Calculations on the reaction [C2H3O2]* + Ru(cymene)(chd) → [C2H3O2]Ru(cymene)* + chd (Ru(cymene)(chd) = (1,3-cyclohexadiene)(p-cymene)ruthenium) at a full inhibitor layer of acetic acid (bound by AcOH + OH* → C2H3O2* + H2O; 0.7 per nm²) on methylated a-SiO2 representing SiOCH, with surface densities of 2.8 nm⁻² for Si-CH3 and 1.4 nm⁻² for OH (in-plane cell area 1.45 nm²) with HSE06-D3(BJ)//r2SCAN+rVV10 (remark: not checked against measurements; from a constrained structure, not a true saddle; one patch of a glass that a learned potential made; the constraint may raise the top; the slab may have a lower form; the true top may be higher) yield a saddle-point energy relative to the isolated reactants of 2.50 eV and an Ea from the adsorbed state of 3.38 eV.
Calculations on the reaction [C2H3O2]* + Hf(NEtMe)4 → NEtMe* + [C2H3O2]Hf(NEtMe)3* (Hf(NEtMe)4 = tetrakis(ethylmethylamido)hafnium) at a full inhibitor layer of acetic acid (bound by AcOH → C2H3O2* + ½ H2; 7.6 per nm²) on bare Ru(0001) (1.57 nm² cell) with r2SCAN+rVV10 (remark: not checked against measurements; a surface atom is drawn up, over an unknown barrier; from a constrained structure, not a true saddle) yield a saddle-point energy relative to the isolated reactants of 5.78 eV and an Ea from the adsorbed state of 6.50 eV.
Calculations on the reaction [C2H5O]* + HfCp(NMe2)3 → NMe2* + [C2H5O]Hf(C5H5)(NMe2)2 (HfCp(NMe2)3 = (cyclopentadienyl)tris(dimethylamido)hafnium) at a full inhibitor layer of ethanol (bound by EtOH → C2H5O* + ½ H2; 6.7 per nm²) on clean W(110) surface (in-plane cell area 1.48 nm²) with rev-vdW-DF2//r2SCAN+rVV10 (remark: not checked against measurements; an inhibitor lifts off the surface, over an unknown barrier; from a constrained structure, not a true saddle) yield a saddle-point energy relative to the isolated reactants of 4.22 eV and an Ea from the adsorbed state of 4.88 eV.
Calculations on the reaction WCl5 → WCl4* + Cl* on amorphous HfO2 with 6.7 OH per nm² (1.19 nm² cell) with optB88-vdW//r2SCAN+rVV10 (remark: r2SCAN+rVV10 missed its lab check on barriers; a higher saddle may lie on the way; one patch of a glass that a learned potential made; other bonds change too) yield a saddle-point energy relative to the isolated reactants of -2.46 eV.
Calculations on the reaction HfCl4 → HfCl3* + Cl* at a full inhibitor layer of (dimethylamino)trimethylsilane (bound by SiMe3(NMe2) + H* → SiC3H9* + C2H7N; 3.4 per nm²), less one molecule per cell, on amorphous InGaZnO4 film surface with an areal OH density of 6.9/nm² (in-plane cell area 1.16 nm²) with ωB97M-V//r2SCAN+rVV10 (remark: not checked against measurements; from a constrained structure, not a true saddle; one patch of a glass that a learned potential made; the slab has a lower form; the top may be a constrained point on the way into the layer) yield a saddle-point energy relative to the isolated reactants of -0.56 eV and a change in transition-state energy due to the inhibitor (inhibited − uninhibited, most favorable site on each) of 1.38 eV.
With rev-vdW-DF2 on r2SCAN+rVV10 geometries, we obtain for the reaction Zr-O + H2O → Zr-OH + H-O of one molecule with one Zr-O bond in glassy ZrSiO4 (for one representative 2.12 Å Zr–O bond, attacked Zr coordinated by 7 O, leaving O by 3 Zr, at 109° and 132° to the breaking bond) (remark: barely checked against measurements; a learned potential made the glass; other bonds change too; probably about 0.2 eV too low, to judge by coupled cluster on molecules; the search is unsure in glasses with a metal; the attacked bond doesn't fully break; includes a lasting rearrangement of the glass) a TS energy (relative to the isolated molecule and bare glass) of 1.05 eV.
Calculations on the reaction SiH2(g) + Cl* → SiH2Cl* (insertion in a surface bond) at a surface Si atom on Cl-covered Si(110) (1.25 nm² cell) with RPBE//r2SCAN+rVV10 (remark: not checked against measurements; a structure isn't fully relaxed; includes the strain of a crowded layer) yield an energy of the transition state above the separated reactants of 0.64 eV.
With r2SCAN on r2SCAN+rVV10 geometries, we obtain for the reaction Si-CH3 + H2O → Si-OH + CH4 of one molecule with one Si-CH3 bond in hydrogenated amorphous silicon carbonitride (SiCN:H) with 39% H (modelled as Si36N22C28H54) (lowest found in a search over such bonds) (remark: barely checked against measurements; the glass is a bond-switching model; probably about 0.2 eV too low, to judge by coupled cluster on molecules) a TS energy (relative to the isolated molecule and bare glass) of 1.53 eV.
With r2SCAN+rVV10, we obtain for the reaction C6H4N3* + H2 → benzotriazole + H* at a full inhibitor layer of benzotriazole (bound by benzotriazole → C6H4N3* + ½ H2; 4.7 per nm²) on clean Cu(111) surface (in-plane cell area 1.48 nm²) (remark: this method missed its lab check on layers' densities and losses) a saddle-point energy relative to the isolated reactants of 0.51 eV, a maximum barrier from a local minimum on the reaction path of 0.41 eV and a reaction energy from the separated reactants to the adsorbed products of -0.48 eV.
With rev-vdW-DF2//r2SCAN+rVV10, we obtain for the reaction Mo(C6H6)2 → C12H11Mo* + H* (by C-H scission, with the H going to the surface's N) on pristine TiN(100) (in-plane cell area 1.16 nm²) (remark: r2SCAN+rVV10 missed its lab check on barriers; a structure isn't fully relaxed) a saddle-point energy relative to the isolated reactants of 0.44 eV.
Calculations on the reaction HexSH → C6H13S* + H* (by S-H scission; HexSH = hexanethiol) on amorphous Al2O3 film surface with an areal OH density of 7.2/nm² (in-plane cell area 1.11 nm²) with rev-vdW-DF2//r2SCAN+rVV10 (remark: r2SCAN+rVV10 missed its lab check on barriers; one patch of a glass that a learned potential made; the slab has a lower form) yield a saddle-point energy relative to the isolated reactants of -0.30 eV.
Calculations on the reaction N-H* + MoO2Cl2 → N-MoO2Cl* + HCl at a full inhibitor layer of pinacolborane (bound by HBpin + H* → BC6H12O2* + H2; 1.7 per nm²), less one molecule per cell, on amorphous Si3N4 film surface with NH2 and NH site densities of 4.3 and 4.3 nm⁻², respectively (in-plane cell area 1.16 nm²) with optB88-vdW//r2SCAN+rVV10 (remark: not checked against measurements; its edge-sharing tetrahedra may be unusually reactive; one patch of a glass that a learned potential made; the slab has a lower form) yield a saddle-point energy relative to the isolated reactants of -0.26 eV, an Ea from the adsorbed state of 1.25 eV, a reaction energy from the separated reactants to the adsorbed products of -0.65 eV and a reaction energy to the fully separated products, referenced to the separated reactants of -0.13 eV.
With rev-vdW-DF2 on r2SCAN+rVV10 geometries, we obtain for the reaction Si-Si + HCl → Si-Cl + H-Si of one molecule with one Si-Si bond in hydrogenated amorphous silicon carbide (SiC:H) with 42% H (modelled as Si40C44H60) (at one 2.28 Å bond picked for a low transition state, with the attacked Si bonded to 2 C and 2 Si, and the leaving Si to 3 C and 1 Si at angles of 103°, 112° and 117° to the bond) (remark: barely checked against measurements; the glass is a bond-switching model; other bonds change too; probably about 0.2 eV too low, to judge by coupled cluster on molecules) a TS energy (relative to the isolated molecule and bare glass) of 1.15 eV and a transition-state energy above the molecule's lowest state beside the bond of 0.85 eV.
With r2SCAN+rVV10, we obtain for the reaction Si-O + H2O → Si-OH + H-O of one molecule with one Si-O bond in glassy Si4O5N2 (at a typical Si–O–Si linkage of 124°, breaking bond 1.62 Å, target Si bonded to 3 O and 1 N, leaving O to 2 Si) (remark: barely checked against measurements; a learned potential made the glass; probably about 0.2 eV too low, to judge by coupled cluster on molecules; the attacked bond doesn't fully break; a higher saddle may lie on the way) a TS energy (relative to the isolated molecule and bare glass) of 1.31 eV and a transition-state energy above the molecule's lowest state beside the bond of 1.87 eV.
With optB88-vdW//r2SCAN+rVV10, we obtain for the reaction Hf(NMe2)4 → C8H23HfN4* + H* (by C-H scission; Hf(NMe2)4 = tetrakis(dimethylamido)hafnium) at a full inhibitor layer of butylphosphonic acid (bound by BuPO3H2 → PC4H10O3* + ½ H2; 5.9 per nm²) on clean Mo(110) surface (in-plane cell area 1.54 nm²) (remark: not checked against measurements; a surface atom is drawn up, over an unknown barrier; from a constrained structure, not a true saddle; its electronic state is in doubt; the inhibitors move aside, over an unknown barrier) a saddle-point energy relative to the isolated reactants of 9.20 eV, an Ea from the adsorbed state of 9.94 eV and a change in transition-state energy due to the inhibitor (inhibited − uninhibited, most favorable site on each) of 11.97 eV.
Calculations on the reaction Si-C + H2 → Si-H + H-C of one molecule with one Si-C bond in amorphous SiOCN with 11 at.% H (Si40O40N18C10H14 model) (at one 1.83 Å bond picked as typical, with the attacked Si bonded to 1 O, 1 N and 2 C, and the leaving C to 4 Si at angles of 105°, 107° and 117° to the bond) with rev-vdW-DF2 on r2SCAN+rVV10 geometries (remark: barely checked against measurements; the glass is a bond-switching model; other bonds change too; probably about 0.2 eV too low, to judge by coupled cluster on molecules) yield a TS energy (relative to the isolated molecule and bare glass) of 3.09 eV and a transition-state energy above the molecule's lowest state beside the bond of 3.25 eV.
With rev-vdW-DF2//r2SCAN+rVV10, we obtain for the reaction Mo(NMe2)4 → C8H23MoN4* + H* (by C-H scission; Mo(NMe2)4 = tetrakis(dimethylamido)molybdenum) on clean Pt(111) surface (in-plane cell area 1.07 nm²) (remark: r2SCAN+rVV10 missed its lab check on barriers; its electronic state is in doubt) a saddle-point energy relative to the isolated reactants of -2.71 eV.
With optB88-vdW//r2SCAN+rVV10, we obtain for the reaction Ru(EtCp)(NC4H4) → C11H12NRu* + H* (by C-H scission; Ru(EtCp)(NC4H4) = (ethylcyclopentadienyl)(pyrrolyl)ruthenium) on bare (001) face of TiSi2 in the C54 structure (Strukturbericht notation) (in-plane cell area 1.57 nm²) (remark: r2SCAN+rVV10 missed its lab check on barriers; its electronic state is in doubt; the slab has a lower form) a saddle-point energy relative to the isolated reactants of -3.32 eV.
Calculations on the reaction La-O + H2O → La-OH + H-O of one molecule with one La-O bond in glassy La2Si2O7 (for one 2.75 Å bond chosen for a low-energy transition state, attacked La bonded to 8 O, leaving O bonded to 1 Si and 2 La at 92° and 98° to that bond) with rev-vdW-DF2 on r2SCAN+rVV10 geometries (remark: barely checked against measurements; a learned potential made the glass; other bonds change too; probably about 0.2 eV too low, to judge by coupled cluster on molecules; the search is unsure in glasses with a metal; the attacked bond doesn't fully break; the product is barely a minimum) yield a TS energy (relative to the isolated molecule and bare glass) of -0.60 eV and a transition-state energy above the molecule's lowest state beside the bond of 0.14 eV.
Calculations on the reaction Si-O + H2O → Si-OH + H-O of one molecule with one Si-O bond in B/P co-doped amorphous silica (3 B and 2 P per 14 Si, Si28B6P4O75 supercell) (attack on Si bonded to 4 O, cleaving one typical 1.64 Å bond to O that bridges 2 Si at 128°) with PBE0-D3(BJ) on r2SCAN+rVV10 geometries (remark: barely checked against measurements; the glass is a bond-switching model; probably about 0.2 eV too low, to judge by coupled cluster on molecules; a higher saddle may lie on the way) yield a TS energy (relative to the isolated molecule and bare glass) of 1.31 eV and a transition-state energy above the molecule's lowest state beside the bond of 1.75 eV.
With r2SCAN+rVV10, we obtain for the reaction HfCl4 → HfCl3* + Cl* (with further changes of bonds) on clean NiSi(010) facet (space group No. 62 in the Pnma setting, shortest lattice vector b) (in-plane cell area 1.13 nm²) (remark: this method missed its lab check on barriers; the slab has a lower form) a saddle-point energy relative to the isolated reactants of -1.74 eV.
Calculations on the reaction AsH3(g) → AsH2* + H* (dissociative adsorption) at the two atoms of one dimer (bare Ge and bare Ge) on bare Si0.75Ge0.25(001)-2×1 surface, epitaxially strained to silicon (−1.0%) (in-plane supercell area 2.36 nm²) with RPBE//r2SCAN+rVV10 (remark: r2SCAN+rVV10 missed its lab check on barriers; one random arrangement of the alloy) yield an energy of the transition state above the separated reactants of 0.50 eV and an Ea,rev of 1.55 eV.
With r2SCAN on r2SCAN+rVV10 geometries, we obtain for the reaction Si-C + NH3 → Si-NH2 + H-C of one molecule with one Si-C bond in bridged organosilica glass (SiCOH) with 25% CH2 and 75% O bridges (simulated as Si32C16O48H32) (for one representative 1.87 Å Si–C bond, attacked Si coordinated by 2 O and 2 C, leaving C by 2 H and 2 Si, at 109°, 110° and 111° to the breaking bond) (remark: barely checked against measurements; the glass is a bond-switching model; probably about 0.2 eV too low, to judge by coupled cluster on molecules) a TS energy (relative to the isolated molecule and bare glass) of 2.45 eV and a transition-state energy above the molecule's lowest state beside the bond of 2.71 eV.
Calculations on the reaction HfCl4 → HfCl3* + Cl* on amorphous RuO2 film on Ru(0001) bearing 3.8 OH/nm² (model of the native oxide on Ru) (in-plane cell area 1.57 nm²) with optB88-vdW//r2SCAN+rVV10 (remark: r2SCAN+rVV10 missed its lab check on barriers; from a constrained structure, not a true saddle; its electronic state is in doubt; one patch of a glass that a learned potential made) yield a saddle-point energy relative to the isolated reactants of -1.86 eV.